crystal; method; average distance d_avg from Co to the 7 nearest atoms [Å]
Cr3S4-type tricobalt tetraselenide; DFT (r2SCAN); 2.476